Simulation summary

clean Mo(110) vs. a-Si3N4 bearing 4.3 NH2/nm² and 4.3 NH/nm², initial uptake of bis(acetylacetonato)dioxomolybdenum after the inhibitor aniline (100 Pa; a full layer wherever it stays), precursor at 10 Pa by transition-state theory on optB88-vdW//r2SCAN+rVV10 (no better than guessing on published processes) (remark: r2SCAN+rVV10 missed its lab check on sticking probabilities; first steps on ideal surfaces, not a film's selectivity; one patch of a glass that a learned potential made; the limits are for a further step that takes 1 s or no time; the slab has a lower form; this approach missed its lab check on selectivity; uptake on Mo(110) is rough; uptake on Si3N4 may be too low) -> lower bound on log10 of the ratio of uptake rates, Mo(110) to Si3N4, at 150 °C -5.3, lower bound on log10 of the ratio of uptake rates, Mo(110) to Si3N4, at 350 °C -6.1, upper limit of log10 of the uptake rate on Mo(110) over that on Si3N4 at 150 °C 0.1, upper limit of log10 of the uptake rate on Mo(110) over that on Si3N4 at 350 °C -4.9